Q: What does r2SCANh give for tetragonal Zn3Si2As6H4 (I-42d)?
A: The theoretical smallest direct gap is 2.37 eV, the theoretical band gap including spin-orbit coupling is 2.31 eV, the ρ is 4.26 g/cm³ and the formation energy ΔEcp relative to the most competing phases is 52 meV/atom.